Computed values

wurtzite Al$_{0.67}$Sc$_{0.33}$N:Be (12.5% of cation sites) with compensating N vacancies (4.17% of N sites), cell and ions relaxed to zero stress, one Al$_{26}$Sc$_{16}$Be$_{6}$N$_{46}$ SQS cell, single ferroelectric domain; LDA (remark: not checked against measurements); e33 piezoelectric coefficient 3.14 C m⁻²; e31 piezoelectric coefficient -0.62 C m⁻²; e15 piezoelectric coefficient -0.16 C m⁻²; piezoelectric modulus e$_{31}$,f of a laterally clamped film -3.09 C m⁻²
isolated neutral Ca–Lu diatomic system, lowest electronic state found, interaction energy divided by the bare nuclear Coulomb repulsion; scalar-relativistic r2SCAN (remark: not checked against measurements); Coulomb screening function at an internuclear distance of 0.3 Å 0.120; Coulomb screening function at an internuclear distance of 0.35 Å 0.0928; Coulomb screening function at an internuclear distance of 0.4 Å 0.0729; Coulomb screening function at an internuclear distance of 0.45 Å 0.0571; Coulomb screening function at an internuclear distance of 0.5 Å 0.0452; Coulomb screening function at an internuclear distance of 0.6 Å 0.0295
elementary step SiHF* + * → SiF* + H* on Mo(321); harmonic transition-state theory on RPBE//rev-vdW-DF2; decadic logarithm of the forward rate coefficient in s⁻¹ at 200 °C 13.0; decadic logarithm of the forward rate coefficient in s⁻¹ at 300 °C 13.1; decadic logarithm of the forward rate coefficient in s⁻¹ at 400 °C 13.1; lg(k$_{rev}$/s⁻¹) at 300 °C, site-normalised, unit coverages 8.4
Zn-doped wurtzite BeO with Zn on 16.7% of cation sites, stress-free, Be$_{40}$Zn$_{8}$O$_{48}$ SQS supercell, one configuration; r2SCAN (remark: not checked against measurements); longitudinal wave velocity along the c axis at constant electric displacement 10.46 km s⁻¹
Cl on O's site in amorphous InGaZnO4 (cooled at 3 K/ps), Fermi level at the conduction band minimum, against ½Cl2 and ½O2; HSE06 (remark: a learned potential made the glass; not checked against measurements); site-to-site standard deviation of the formation energy in charge state +1 0.63 eV
surface reaction CH$_{3}$CNCH(ads) + O(ads) → CH$_{2}$CNCH(ads) + OH(ads) on Ir(111); rev-vdW-DF2; stretched C-H bond length in the TS geometry (bond breaking) 1.48 Å; H–O distance in the transition state, forming bond 1.17 Å; TS imaginary mode frequency with a frozen slab (absolute value) 1116 1/cm; net Bader charge of the adsorbate at the transition state -0.73 e; ZPE(TS) − ZPE(reactant state) -0.13 eV
isolated neutral Fe–In diatomic system, state: lowest found, energy reference: free atoms; scalar-relativistic PBE0 (remark: not checked against measurements); interatomic potential at 2.2 Å -0.507 eV; interatomic potential at 2.4 Å -1.103 eV
extra lanthanum atom in phosphosilicate glass with a 1:8 P-to-Si ratio, charge state 0, averaged over the lowest-energy site in each cell; r2SCAN (remark: the glass is a bond-switching model); Q$_{B}$(La) 2.22 e; M$_{tot}$ 1 μ_B
TiSi$_{2}$ in No. 70, interstitial fluorine diffusion, with a the shortest axis and c the longest, at the highest saddle for diffusion within the (010) plane, F next to 2 Ti and 2 Si, host Si displaced off the lattice sites; r2SCAN; minimum F-Ti distance 1.96 Å; minimum F-Si distance 2.05 Å; F offset from the closest perfect-lattice Si position (a vacancy) 1.55 Å; F jump distance 1.56 Å
loss of one F atom from adsorbed SiFI3 to the surface, forming SiI3* and F*, on Si-terminated NbSi2(10-12); optB88-vdW//rev-vdW-DF2 (remark: not checked against measurements); ΔE of reaction with adsorbates at infinite separation -0.86 eV
[1$\bar{1}$0]-axis Σ3 (774)/(558) asymmetric tilt CSL boundary in Nb (bcc); RPBE (remark: the same calculation in r2SCAN missed its lab check; may depend on the cell's size); grain boundary energy per unit area 1.188 J/m2
Cd dissolved interstitially in a-SiCN:H with 39% H, E$_{F}$ = E$_{CBM}$ − E$_{g}$/2; HSE06 on r2SCAN geometries (remark: not checked against measurements; the glass is a bond-switching model; no lower charge was tried); most stable charge state 0.00 e
dissociation of adsorbed TiI$_{2}$ into adsorbed TiI and an adsorbed I atom on Al-terminated γ-TiAl(110); r2SCAN+rVV10//rev-vdW-DF2 (remark: this method puts whole depositions too far uphill; the energy of spin polarization is rev-vdW-DF2's; the slab's lower magnetic state isn't used); ΔE of reaction with adsorbates at infinite separation 0.74 eV
an O vacancy with added 2 F near the interface of amorphous HfO2 on amorphous InGaZn4O7, 0.2 Å into the amorphous HfO2 from interface 1; HSE06 (remark: one site in one model; not checked against measurements); binding energy against dissociation into 2 free F atoms (positive = bound), with charge 0 conserved 11.34 eV
B-doped zinc-blende AlN (25% of cations replaced), stress-free, Al$_{36}$B$_{12}$N$_{48}$ SQS supercell, one configuration; HSE06 on r2SCAN+rVV10 geometries (remark: not checked against measurements); ΔE vs. wurtzite (B4) 20.2 meV per formula unit
MoC in P-6m2, dissolved Ru, rich limits set by the pure elements or spontaneous vacancies, ignoring other compounds; PBEsol on r2SCAN geometries (remark: the same calculation in r2SCAN missed its lab check; may not be converged with the cell's size; this route is in doubt); equilibrium E$_{a}$ for C-vacancy-assisted diffusion from the ground-state site, Mo-rich 8.95 eV; activation energy for C-vacancy-mediated diffusion at equilibrium under C-rich conditions, referenced to the most stable site 10.30 eV